Calculated properties

formula	symmetry	functional	result
TlSrVO4	P212121	r2SCAN	refractive index for light polarized along the a axis 2.042; refractive index n_b (E ∥ b) 2.081; refractive index n_c (E ∥ c) 2.012
Hg2BeTe3	Cmc21, orthorhombic	r2SCAN and r2SCAN+rVV10	refractive index for light polarized along the a axis 3.223; refractive index n_b (E ∥ b) 3.233; refractive index n_c (E ∥ c) 3.146
Ba2S3	I41md, tetragonal	r2SCAN	ordinary index of refraction n_o (E ⊥ c) 2.232; refractive index n_c (E ∥ c) 2.174
Ca2YBiO6	R3, rhombohedral	r2SCAN	ordinary index of refraction n_o (E ⊥ c) 2.045; refractive index n_c (E ∥ c) 2.016
CaP (calcium monophosphide)	P-62m, hexagonal	r2SCAN	ordinary index of refraction n_o (E ⊥ c) 2.467; refractive index n_c (E ∥ c) 3.105
Ba2NbO(PO4)2F	P21	r2SCAN	refractive index for light polarized at θ = 76° from z and φ = 180° from x 1.694; refractive index n_b (E ∥ b) 1.719; refractive index for light polarized at θ = 14° from z and φ = 0° from x 1.730
SrMg2Al2N4	Cm, monoclinic	r2SCAN	refractive index n_b (E ∥ b) 2.159; refractive index for light polarized at θ = 34° from z and φ = 180° from x 2.206; refractive index for light polarized at θ = 56° from z and φ = 0° from x 2.223
Ag2Nb4O11	Cc, monoclinic	r2SCAN	refractive index for light polarized at θ = 76° from z and φ = 0° from x 2.396; refractive index n_b (E ∥ b) 2.481; refractive index for light polarized at θ = 14° from z and φ = 180° from x 2.523
Mg4ZnSe5	R3m	r2SCAN and r2SCAN+rVV10	ordinary index of refraction n_o (E ⊥ c) 2.164; refractive index n_c (E ∥ c) 2.132
CsTmSiS4	P212121, orthorhombic	r2SCAN and r2SCAN+rVV10	refractive index for light polarized along the a axis 2.158; refractive index n_b (E ∥ b) 2.119; refractive index n_c (E ∥ c) 1.953
Sm3WO6(BO3)	P63	r2SCAN	ordinary index of refraction n_o (E ⊥ c) 2.029; refractive index n_c (E ∥ c) 2.052
ordered Sn0.75Ge0.25S	Pm, monoclinic	r2SCAN and r2SCAN+rVV10	refractive index for light polarized at θ = 79° from z and φ = 180° from x 3.341; refractive index for light polarized at θ = 11° from z and φ = 0° from x 3.528; refractive index n_b (E ∥ b) 3.602
MgTe (magnesium telluride)	R3m, rhombohedral	r2SCAN and r2SCAN+rVV10	ordinary index of refraction n_o (E ⊥ c) 2.224; refractive index n_c (E ∥ c) 2.236
Sr2ScGaO5	Ima2	r2SCAN	refractive index for light polarized along the a axis 1.891; refractive index n_b (E ∥ b) 1.925; refractive index n_c (E ∥ c) 1.915
YBiSe3	R3m, rhombohedral	r2SCAN	ordinary index of refraction n_o (E ⊥ c) 3.271; refractive index n_c (E ∥ c) 2.707
Bi6ZnO8(SO4)2	C2, monoclinic	r2SCAN	refractive index for light polarized at θ = 86° from z and φ = 0° from x 1.981; refractive index n_b (E ∥ b) 2.090; refractive index for light polarized at θ = 4° from z and φ = 180° from x 2.157
Ho3CuSiS7	P63, hexagonal	r2SCAN	ordinary index of refraction n_o (E ⊥ c) 2.646; refractive index n_c (E ∥ c) 2.589
BaSrHfZrO6	P21, monoclinic	r2SCAN	refractive index for light polarized at θ = 1° from z and φ = 0° from x 2.067; refractive index n_b (E ∥ b) 2.068; refractive index for light polarized at θ = 89° from z and φ = 180° from x 2.080
CaInGaF6	P312, trigonal	r2SCAN	ordinary index of refraction n_o (E ⊥ c) 1.557; refractive index n_c (E ∥ c) 1.551
β-NaFeO2-type magnesium tin nitride	-	r2SCAN	refractive index for light polarized along the a axis 2.358; refractive index n_b (E ∥ b) 2.303; refractive index n_c (E ∥ c) 2.379
Mg3GeTe4	I-42m, tetragonal	r2SCAN and r2SCAN+rVV10	ordinary index of refraction n_o (E ⊥ c) 2.577; refractive index n_c (E ∥ c) 2.520
CaZnOSe	P63mc, hexagonal	r2SCAN	ordinary index of refraction n_o (E ⊥ c) 2.276; refractive index n_c (E ∥ c) 2.078
Ga5P3Te2S	Pmm2	r2SCAN	refractive index for light polarized along the a axis 3.041; refractive index n_b (E ∥ b) 3.044; refractive index n_c (E ∥ c) 2.985
Ga5As3S3	Pmm2, orthorhombic	r2SCAN	refractive index for light polarized along the a axis 2.868; refractive index n_b (E ∥ b) 2.753; refractive index n_c (E ∥ c) 2.812
Sr2Ta2O7 (strontium pyrotantalate)	Cmc21, orthorhombic	r2SCAN	refractive index for light polarized along the a axis 2.060; refractive index n_b (E ∥ b) 1.978; refractive index n_c (E ∥ c) 2.053
ordered Zr0.5Ti0.5O2	P1, triclinic	r2SCAN	refractive index for light polarized at θ = 86° from z and φ = 95° from x 2.272; refractive index for light polarized at θ = 23° from z and φ = −164° from x 2.387; refractive index for light polarized at θ = 67° from z and φ = 3° from x 2.420
SrCa2(TeO3)3	P21, monoclinic	r2SCAN	refractive index for light polarized at θ = 65° from z and φ = 0° from x 1.756; refractive index for light polarized at θ = 25° from z and φ = 180° from x 1.806; refractive index n_b (E ∥ b) 1.822
Au2(SeO3)2(SeO4)	Cmc21, orthorhombic	r2SCAN and r2SCAN+rVV10	refractive index for light polarized along the a axis 2.056; refractive index n_b (E ∥ b) 2.331; refractive index n_c (E ∥ c) 1.843
Na2NiO2	Cmc21, orthorhombic	r2SCAN	refractive index for light polarized along the a axis 2.210; refractive index n_b (E ∥ b) 1.878; refractive index n_c (E ∥ c) 1.884
K2S2 (dipotassium disulfide)	P-62m, hexagonal	r2SCAN and r2SCAN+rVV10	ordinary index of refraction n_o (E ⊥ c) 1.655; refractive index n_c (E ∥ c) 1.880
Sc2Zr8O19	P-4m2, tetragonal	r2SCAN	ordinary index of refraction n_o (E ⊥ c) 2.270; refractive index n_c (E ∥ c) 2.175
SD-Li2PO2N	-	r2SCAN	refractive index for light polarized along the a axis 1.635; refractive index n_b (E ∥ b) 1.678; refractive index n_c (E ∥ c) 1.754